Simulation summary

formula, system, functional, remark, ΔE_B(Hf 4f7/2) vs. gas-phase CpHf[N(CH3)2]3 (Hf bonded to 3 N and 5 C) [eV], initial-state part of the Hf 4f7/2 shift (relative to Hf bonded to 3 N and 5 C in gaseous HfCp(NMe2)3) [eV], final-state (screening) part of the Hf 4f7/2 shift (relative to Hf bonded to 3 N and 5 C in gaseous HfCp(NMe2)3) [eV]
"hydroxylated monoclinic HfO2(001), with 7.6 bridging OH per nm²", "Hf atom (in C7H12HfNO; bonded to O, N and 5 C, and to 3 O of the surface) of the adsorbed product of the step O-Hf(C5H5)(NMe2)2* + H2O → O-Hf(C5H5)(NMe2)(OH)* + HNMe2 (earlier: HfCp(NMe2)3 binds at O-H and loses NMe2 as HNMe2), coverage 0.95 per nm²", r2SCAN ΔSCF on r2SCAN+rVV10 geometries, not checked against measurements; the product may have lower forms; less sure for a transition metal in a compound, 1.11, 1.97, -0.86